- single Co_ad on Co-substituted Cu(100) (top-layer Co atomic fraction 0.25): transition-state theory on r²SCAN+rVV10 with PBEsol's prefactor (remark: not checked against measurements; the program warned about an electronic state; the added element's arrangement is assumed) site-to-site jump frequency per path along the easiest direction at 25 °C 7.0 s⁻¹, site-to-site jump frequency per path along the easiest direction at 100 °C 1700 s⁻¹, site-to-site jump frequency per path along the easiest direction at 250 °C 890000 s⁻¹, site-to-site jump frequency per path along the easiest direction at 400 °C 2.9e+07 s⁻¹